Calculated properties

Compound; Symmetry; System; Theory; Remark; Result
MnBaF4; Cmc21; (010) face, 15.1 Å thick layer; r²SCAN+rVV10; not the ground state; magnetic moment per atom 0.83 μ_B/atom
Mg2SiO4; P-3m1; Mn substituting for Mg (site 1 of 2), 1 in 12; r²SCAN+rVV10; -; "total magnetic moment per cell 5 Bohr magnetons; max. atomic spin moment ms 4.509 Bohr magnetons"
MgCa2Li4Si2N6; C2/m; In substitutional on Si, on 1 of 4 sublattice sites; rMS-RPBEl; doubtful: it includes the strain energy of another functional's geometry; energy of substitution 6.03 eV
Au3Ca2Sr; P4/mmm; (101) face, 6.9 Å thick layer; MACE-MPA-0 (machine-learned potential); -; surface energy 0.61 J/m^2